GaBP2 (R3m) was studied in PET-MAD-S 1.6 (machine-learned potential), where its E_form equals -0.3 eV/atom. Mg2SnSiN4 (I-4) (ε_biax = -1.5% in the (100) plane) was studied in PBEsol, where its E_strained − E_unstrained equals 3.914 meV atom⁻¹ and its mean in-plane stress σ∥ (positive = tensile) equals -3.459 GPa.